Computed values

With MACE-MPA-0 (machine-learned potential), we obtain for monoclinic InGaAl2Sb4 [Cm, monoclinic] a formation energy of -0.1 eV/atom.
With DFT-PBE, we obtain for Au3Ga3Sb2 [Pmm2] a density of 9.195 g/cm³, a mean distance to the nearest neighbour of 2.631 Å, a lattice constant a of 4.633 Å, a lattice constant b of 8.067 Å, a lattice constant c of 5.043 Å and a mean distance from Ga to its 4 nearest neighbours of 2.669 Å.